First-principles data

compound & symmetry & functional & energy of formation [eV per atom] & expt. \\
\hline
TbScAl4 & #166 & DFT (r2SCAN) & -0.55 & - \\
PdAu2TiO6 & #12 & rev-vdW-DF2 & -1.12 & - \\
AcSBr & #166 & r²SCAN+rVV10 & -2.47 & - \\
BPSe2S2 & #1 & r²SCAN+rVV10 & -0.24 & - \\
LiAgO2 & #98 & r²SCAN+rVV10 & -0.89 & - \\
Tl2Cu9Se6 & #89 & DFT (r2SCAN) & -0.19 & - \\
Ni2NbAl & Fm-3m & DFT (r2SCAN) & -0.45 & - \\
Ba2Bi3 & Immm & DFT (PBE) & -0.79 & - \\
ZrPt & Cmcm & DFT (r2SCAN) & -1.21 & formation enthalpy -190 kJ/mol \\
Rb4H3Cl & Im-3m & r²SCAN+rVV10 & -0.74 & - \\
Zn4SiPo6 & #21 & r²SCAN+rVV10 & -0.16 & - \\
NaLiMoO4 & R-3 & DFT (r2SCAN) & -2.25 & - \\
NaCaAs & #129 & r²SCAN+rVV10 & -0.91 & - \\
La3Pd4 & #148 & DFT (r2SCAN) & -0.86 & - \\
Lu5Pt3 & #193 & DFT (r2SCAN) & -1.11 & - \\
Sc2O2Se & #194 & DFT (r2SCAN) & -3.23 & - \\
GdCo4P4 & #123 & DFT (r2SCAN) & -0.68 & - \\
MnGa4 & #229 & DFT (r2SCAN) & -0.14 & - \\
Ba4Pt3Au & #164 & DFT (r2SCAN) & -0.86 & - \\
LiCdAlF6 & #163 & DFT (r2SCAN) & -3.28 & - \\
KBaSc(BO3)2 & #160 & DFT (PBEsol) & -2.87 & - \\
NiPtGe & Pnma & DFT (r2SCAN) & -0.34 & - \\
Re3Pd2 & P-3m1 & BEEF-vdW & 0.05 & - \\
B2SeS & #10 & r²SCAN+D4 & -0.34 & - \\